Calculated properties

Task: estimate the RPBE on rescaled r2SCAN geometries result for decohesion at a (111) layer of interstitial hydrogen atoms in Rh (#225) (H coverage of the plane 31.98 atoms nm⁻² or 2 per primitive 1×1 cell, no net cell charge, cleavage through a 2.19 Å interlayer gap) (remark: not checked against measurements; the guests' form in the crystal is probably only metastable).
Answer: change in the rigid work of separation per H atom (from the pure crystal's) -0.31 eV, peak traction (in rigid separation, estimated at r2SCAN's peak opening) 20.2 GPa and relative change in the peak traction (from the pure crystal's, estimated at r2SCAN's peak opening) -31.8 %